First-principles data

formula & symmetry & system & method & remark & theoretical VBM–CBM gap [eV] \\
\hline
AuHSe & Aem2 & - & HSE06+D3(BJ) & - & 1.23 \\
Cu2In3 & P-3m1 & - & N12 & - & 0.00 \\
Ag2TiInO4 & C2/m & on the lattice of Ag2CrInO4 & HSE06 & doubtful & 0.55 \\
NiRhAl₂ & Fm3̄m & - & LDA & - & 0.00 \\